PBEsol predicts that monolayer SnSe (SnS type) (ε_xx = ε_yy = -4%, geometry optimized from a polar structure) (remark: not checked against measurements; it has no polar well) has a length of the armchair lattice vector of 4.067 Å, a length of the zigzag lattice vector of 4.068 Å, a height difference h between the uppermost and lowermost atomic planes of 3.29 Å, a polar metal displacement (armchair direction) of 0.002 Å, a 2D stress in the armchair direction (tensile positive) of -1.74 N/m and a zigzag-direction 2D stress (positive in tension) of -1.74 N/m.